When Nb impurity in vanadium nitride [No. 187] (rich limits set by the pure elements or spontaneous vacancies, ignoring other compounds) is calculated with optB86b-vdW on r2SCAN geometries (remark: the same calculation in r2SCAN missed its lab check), the activation energy for V-vacancy-mediated diffusion at equilibrium under V-rich conditions, referenced to the most stable site is 7.07 eV and the equilibrium Ea for V-vacancy-assisted diffusion from the ground-state site, N-rich is 4.34 eV.